Computed values

At the r2SCAN+rVV10//rev-vdW-DF2 level, the reaction SiH4* + Cl* → SiH3* + HCl* on Si-terminated TaSi2(10-12) precovered with 9.2 Cl per nm² (cell cross-section 1.53 nm^2) (remark: not checked against measurements; the surface itself rearranges; an adsorbed state may be short-lived; the layer rearranges into a higher form than its reference, and a lower one may exist; the layer has a lower arrangement that the search missed; may include a further rebuilding of the surface; the layer is metastable) shows a reaction energy with each species adsorbed separately of 0.67 eV. According to r2SCAN, a Ga atom (bonded to 5 O; 3.71 Å from the defect) at an O vacancy holding one H (charge +1; as H on metal; the missing O was bonded to 3 Ga; nearest metals Ga at 2.0 Å, Ga at 2.1 Å, Ga at 2.2 Å, In at 3.5 Å and In at 3.7 Å) in amorphous indium gallium oxide with an atomic In:Ga ratio of 1:5 (remark: not checked against measurements; a learned potential made the glass; without the cell's charged background, about 0.2 eV higher per unit of positive charge; with the core hole its sign may differ) has an initial-state gallium 1s core-electron binding energy minus its mean value in the film without defects of -0.35 eV and a defect-induced initial-state shift in the Ga 1s binding energy of the same atom of -0.03 eV. At the LAK on r2SCAN geometries level, an O atom (bonded to 4 Zn; 1.99 Å from the defect) at interstitial H (charge -1; as a hydroxyl; nearest metals Zn at 2.6 Å, Zn at 2.6 Å, In at 2.7 Å, In at 2.7 Å and Zn at 3.0 Å) in amorphous indium zinc oxide with an atomic In:Zn ratio of 1:1 (remark: such values missed their lab check; a learned potential made the glass; it may ionize in a larger cell; metals trap two of the electrons, and in HSE06 such forms are almost never as stable as charge +1; includes a lasting rearrangement of the glass) shows a C_Q(¹⁷O) of -1.97 MHz. According to r2SCAN+rVV10, the band of the bend of OH bonded to Si (mixed with the bend of OH bonded to Mo; Mo-O stretch of O bonded to Mo; the higher in wavenumber of 2 such; one mode per cell) at the reacting site after the step O-MoOCl3* + H2O → O-MoOCl2(OH)* + HCl (earlier: MoOCl4 binds at O-H and loses Cl as HCl) on (101) surface of α-cristobalite SiO2 with 4.9 Q³ silanols/nm² (supercell cross-section 1.6 nm²) (remark: the product may have lower forms) has a relative weight of the specified vibration in the band of 24 %. At the ωB97M-V/SMD//B3LYP-D4 with no outer waters level, the aqueous conversion of [Ce(C10H12N2O8)(H2O)2] (distorted dodecahedral, singlet, ligand bound by 2 amine N and 4 carboxyl O) to [Ce(C10H12N2O8)(H2O)3] (tricapped trigonal prismatic, singlet, ligand bound by 2 amine N and 4 carboxyl O) (balanced by liquid water; ligand, in any protonation state: ethylenediaminetetraacetate) (remark: not checked against measurements) shows a Gibbs energy change under standard-state conditions at 25 °C of 34.0 kJ/mol. According to r2SCAN, a platinum-on-titanium substitution (Pt_Ti) in rutile titanium dioxide (total magnetization (μB): 2 for q = +2, 1 for q = +1) (remark: the spin is unsure; depends on the cell's size; the host also self-traps holes; such energies were too low in their lab check) has a vertical photoionization energy for hole emission from charge state +2 of 0.63 eV. At the RPBE on rescaled r2SCAN geometries level, a freestanding 1.06 nm (100) film of titanium nitride (Fm-3m) (5-atomic-layer slab, ordered F adsorption on the top side at a coverage of 5.6 × 10¹⁴ atoms/cm², conduction along [011] at 300 K) (remark: not checked against measurements) shows a G_ball/W of 15.2 G₀/nm, an area-normalized ballistic conductance of 1.10 ×10¹⁵ S/m², a ballistic conductance per area normalized to the bulk value of 0.897, a conductivity ratio σ/σ_bulk assuming equal, constant relaxation times of 0.784 and a G_bal/G_bal,clean along the same crystal direction of 0.875. At the LC-ωPBE-D3(BJ)/SMD//B3LYP-D4 level, hydrolysis of the Ge–Si bond in the SiGe cluster model GeH2F-SiH3 by H2O in aqueous solution (direct reaction in pure water with 3 more waters included explicitly, no intermediate adduct) (remark: this method missed its lab check; ωB97M-V's barriers for Ge and SiGe are far above those from measured etch rates) shows a Gibbs free energy barrier at 25 °C (largest rise from the reactants or any preceding minimum) of 171.5 kJ/mol and a per-bond log10 TST rate (rate in s⁻¹) in water alone at T = 25 °C of -17.2. At the HSE06 level, interstitial As in zinc-blende BP (F-43m) (charge +1) (remark: from a small supercell, whose images affect the defect strongly) shows a minimum arsenic–boron separation r_min of 1.93 Å, an As–B stretching force constant for the nearest B atom of 15.8 eV/Å², a minimum arsenic–phosphorus separation r_min of 2.09 Å, an As–P stretching force constant for the nearest P atom of 21.1 eV/Å², a d(As–B) for the 2nd–3rd nearest B atoms of 2.20 Å and a bond-stretching force constant between arsenic and each of its 2nd to 3rd closest boron atoms of 4.5 eV/Å². According to HSE06-D3(BJ)//r2SCAN+rVV10, the reaction Zr* + 4 F* + HCOOH(g) → ZrF3(HCOO)(g) + HF(g) at the added Zr atom (originally bonded to 6 F) on β-phase ZrF4(100) with a single added ZrF4 unit (1.54 nm^2 surface supercell) (remark: r2SCAN+rVV10 missed its lab check on which materials etch) has a ΔE_overall per atom removed of 1.87 eV. According to r2SCAN with semicore states, an O atom (bonded to 3 In at 2.05 to 2.12 Å) in amorphous In-Ga-Zn oxide (In:Ga:Zn = 10:1:1) (defect-free, quenched sample 7) (remark: such values missed their lab check; a learned potential made the glass) has a C_Q(¹⁷O) of -5.04 MHz. According to PBEsol on rescaled r2SCAN geometries, iodine at an interstitial site (I_i) in platinum dialuminide (Fm-3m) (most stable configuration, I on the site of a displaced Pt atom, 8 Al and 1 Pt neighboring I, host Pt left off lattice positions, I from HI with H2 evolution) (remark: not checked against measurements; the lowest interstitial has a host atom off its site, which may take a high barrier to reach; in the undisturbed crystal it would dissolve less, bind to vacancies much more strongly and perhaps move faster) has a dissolution energy neglecting zero-point vibrations of 1.85 eV and an impurity solution energy after r2SCAN zero-point correction of 1.86 eV. At the RPBE//rev-vdW-DF2 level, the elementary step CH3CH2I* → CH2CH2I* + H* on EtCp-covered Mo(110) (2.3 EtCp nm⁻²) (cell cross-section 1.75 nm^2) (remark: the path may rise further; only an estimate, as no saddle converged; a reactant or product has no intact minimum; further bonds break past the saddle; the reactant is unbound in this method, so this means little) shows an Ea from the adsorbed reactant of 0.53 eV. According to r2SCAN, oxygen on the nitrogen site (O_N) in sinoite (disilicon dinitride oxide) (N↑ − N↓ equivalent to 0 μB at q = -1 and 1 μB at q = -2, higher-lying local minimum at q = -1) (remark: one charge is never the lowest (negative U)) has a ΔQ (-1/-2) of 4.95 amu^½ Å and a max. atomic displacement, -1/-2 of 0.48 Å. According to HSE06 on r2SCAN geometries, an O atom (bonded to 1 In and 2 Ga; 3.12 Å from the defect) at an O vacancy with one H 2.4 Å away (charge -1; as H on metal; the missing O was bonded to 2 In, 1 Ga and 1 Zn; the metals nearest to the vacant site are In at 1.5 Å, In at 1.8 Å, Zn at 2.6 Å, Ga at 2.9 Å and Zn at 3.7 Å) in amorphous mixed oxide of indium, gallium and zinc in the atomic proportions 5:1:3 (remark: such values missed their lab check; a learned potential made the glass; it may ionize in a larger cell; metals trap two of the electrons, and in HSE06 such forms are almost never as stable as charge +1) has a C_Q(¹⁷O) of 5.36 MHz. At the PBEsol ΔSCF on HSE06 geometries level, an O atom (bonded to 4 Hf at 2.08 to 2.27 Å; 2.6 Å from the defect's centre; 2.5 Å into the monoclinic HfO2 from the interface) at an O vacancy (charge +2; 3.4 Å into the monoclinic HfO2 from the interface) in a stack of m-HfO2(001) on a-SiO2 (remark: atoms' shifts narrowly missed their lab check; one small model of the interface; atoms move off their sites; the defect has rebonded away from its first site) shows an O 1s XPS chemical shift from the mean line inside the monoclinic HfO2 layer of the defect-free stack of 0.96 eV, an initial-state component of the O 1s CLS vs. the mean line in the interior of pristine m-HfO2 of 0.85 eV and a final-state contribution to the O 1s core-level shift relative to the average line inside defect-free monoclinic HfO2 of 0.11 eV. At the HISS level, a near-interface hydrogen interstitial in a-HfO2/ML-WS2 (at a depth of 0.4 Å inside the single-layer WS2 measured from interface 2, with 1 O bond(s) in the +1 charge state and 1 Hf bond(s) in the -1 charge state) (remark: one site in one model; one charge is only metastable; the same calculation in HSE06 missed its lab check) shows a CTL (+1/0) referenced to the VBM of single-layer WS2 of 4.42 eV and a CTL (+1/-1) referenced to the VBM of single-layer WS2 of 2.90 eV. According to r2SCAN-D4//ωB97X-D3(BJ), the reactant complex of the gas-phase oxygen transfer Pt(CH3)2(CO) + N2O → PtO(CH3)2(CO) + N2 (S = 0) (remark: not checked against measurements) has an enthalpy relative to the separated reactants at 298 K of -26.6 kJ/mol. At the LAK ΔSCF on r2SCAN geometries level, a Ga atom (with a share of the trapped electrons; neighbours O at 1.87, 1.94 and 1.99 Å; nearest metal Ga at 2.57 Å; 1.54 Å from the defect) at an O vacancy (charge 0; the missing O was bonded to 1 In and 2 Ga; nearest metals Ga at 1.4 Å, Ga at 1.5 Å, In at 3.3 Å, In at 3.4 Å and Ga at 3.5 Å) in amorphous mixed oxide of indium, gallium and zinc in the atomic proportions 1:2:1 (remark: not checked against measurements; a learned potential made the glass; includes a lasting rearrangement of the glass) shows a Ga 2p core-level binding energy shift relative to the Ga average in the defect-free film of -0.34 eV. At the harmonic transition-state theory on rev-vdW-DF2 level, the reaction Mo(NH2)Cp2* + H* → Mo(NH2)(Cp)* + CpH* on Mo/N-terminated β-Mo2N(001) (remark: this method missed its lab check on barriers; only an estimate, as no saddle converged) shows a 300 °C reverse rate constant per site at unit coverages, log10(k/s⁻¹) of -11.2. According to r2SCAN ΔSCF on r2SCAN+rVV10 geometries, an O atom (in C5HF6O2; bonded to C, and to In of the surface; one of 2 alike) of reacted hexafluoroacetylacetone (enol) (split into C5HF6O2 (on In) and H (on O)) on fluorinated bixbyite In2O3(111), with 3.4 bridging F per nm² (coverage 0.56 per nm²) (remark: not checked against measurements; other products may be lower) has a shift in O 1s binding energy from O bonded to C in gaseous Hhfac of -1.20 eV, an initial-state part of the O 1s shift (relative to O bonded to C in gaseous Hhfac) of 0.17 eV and a final-state (screening) contribution to the O 1s core-level binding-energy shift relative to O bonded to C in gaseous Hhfac of -1.37 eV. At the HSE06 level, the yttrium-vacancy pair (Y_Al–V_Al) in 2H-aluminum nitride (charge -2, spin 1/2, about Cs symmetry, nucleus: N with 3 Al at 1.86 Å, with the most spin) shows a Np↑ − Np↓ in the atom's PAW sphere of 0.504 electrons. According to HSE06, a ruthenium-on-titanium substitution (Ru_Ti) in antiferrodistortive strontium titanate (charge +1, spin 3/2, about C1 symmetry, nucleus: O with 1 Ru at 1.95 Å, 1 Ti at 1.98 Å and 2 Sr at 2.68 to 2.69 Å, 1.95 Å from the atom with the most spin) (remark: some of the distortion may be the host's own) has a Np↑ − Np↓ in the atom's PAW sphere of 0.079 electrons. According to rev-vdW-DF2, an ordered monolayer of the carboxylic acid C9H18O2 (R-COOH → RCOO* + ½ H2, R = octyl) on (110) face of bare copper (3.72 molecules per square nanometre, with 1 in the computational cell) (remark: this kind of calculation missed its lab check; such changes were mostly too negative; a thicker slab binds a little more weakly) has a work-function modification Δϕ due to the coating of -0.31 eV.